Simulation summary

| formula | symmetry | system | functional | remark | result |
|---|---|---|---|---|---|
| SrCaMgPAs | Cmc21 | neutral calcium vacancy defect, supercell size: 60 atoms | HSE06 hybrid DFT | - | calculated maximum gap around the Fermi energy 1.716 eV |
| NaZr2VF11 | C2/m | substitutional sulfur impurity at the fluorine site (site 4 of 5), sublattice concentration 1/22 | LC-ωPBE | doubtful | calculated maximum gap around the Fermi energy 4.690 eV |
| HgZnC4N4S4 | P1 | neutral carbon on the nitrogen site, supercell size: 28 atoms | GW (G0W0 from r²SCAN) | doubtful | calculated maximum gap around the Fermi energy 2.334 eV |
| CaLa2ZrO6 | P21/c | F substituting for O (site 3 of 3), 1 in 24 | HSE06 hybrid DFT | - | calculated maximum gap around the Fermi energy 4.766 eV; calculated E_gap (HOMO-LUMO) 1.326 eV; total spin moment per cell 1 μB; maximum site-projected spin moment 0.340 μB |